First-principles data

- an O vacancy near the interface of amorphous HfO2 on monolayer WSe2, 1.5 Å into the amorphous HfO2 from interface 2, at a site bonded to 3 Hf: HISS (remark: one site in one model; one charge is only metastable; a nearby site is lower; a lower state of another sort isn't counted; a lower structure may be missing; the same calculation in HSE06 missed its lab check) energy separation from the monolayer WSe₂ VBM up to the (+2/+1) transition level 1.91 eV